Calculated properties

trigonal TiSn3S8 [P3m1] by SevenNet-l3i5+D3(BJ) (machine-learned potential) (remark: without LO-TO splitting) -> maximum zone-center phonon frequency (no LO-TO splitting) 352 1/cm